Simulation summary

According to HSE, an O vacancy with added NH near the interface of amorphous HfO₂ on amorphous SiO₂ (depth in a-HfO₂ = 0.3 Å, relative to interface 1) (remark: one site in one model; a metastable level; the glass itself may hold the carrier; this method missed its lab check) has a thermodynamic transition level ε(+1/0) relative to the valence band maximum of amorphous HfO₂ of 0.97 eV and a thermodynamic transition level ε(0/-1) relative to the valence band maximum of amorphous HfO₂ of 5.37 eV.
At the HISS level, oxygen vacancy near the a-HfO₂/a-Al₂O₃ interface (4.1 Å deep in the a-HfO₂ layer measured from interface 1, bonded to 3 Hf) (remark: one site in one model; not converged with the cell's size; a lower structure may be missing; the same calculation in HSE06 missed its lab check) shows a thermodynamic transition level ε(+2/+1) relative to the valence band maximum of amorphous HfO₂ of 3.89 eV.
According to HSE, a V_O defect in the vicinity of the interface between HfO₂ and the In-terminated (001) surface of InP (3.3 Å into the amorphous HfO2 from interface 1, the upper cation-terminated (001) face of InP against HfO2, at a site bonded to 4 Hf) (remark: one site in one model; one charge is only metastable; not converged with the cell's size; a lower structure may be missing; this method missed its lab check) has a thermodynamic transition level ε(+2/0) relative to the valence band maximum of amorphous HfO₂ of 5.02 eV and an E_C − E_t (+2/0, a-HfO₂) of 0.54 eV.
According to HSE, V_Ga near the HfO₂/GaAs(110) interface (GaAs side of interface 2, 5.0 Å in, lower GaAs (110) face against HfO₂, 4 As first neighbours) (remark: one site in one model; a metastable level; the defect moves or rebonds away from this site; this method missed its lab check) has a thermodynamic transition level ε(+1/0) relative to the valence band maximum of amorphous HfO₂ of 3.98 eV and an E_C − E_t (+1/0, a-HfO₂) of 1.57 eV.